1. α-cristobalite SiO2(101) with 4.9 single silanols per nm², band of the Si-O stretch of OH bonded to Si (mixed with the motion of the slab's own bonds; bend of OH bonded to Si; the higher in wavenumber of 2 such; 2 modes per cell) at the reacting site after the step O-MoCl4* + N2H4 → O-MoCl3(NHNH2)* + HCl (earlier: MoCl5 binds at O-H and loses Cl as HCl), 1.6 nm² cell: GGA-PBEsol (remark: such values missed their lab check in r2SCAN+rVV10; the product may have lower forms) intensity-weighted mean harmonic frequency 976 1/cm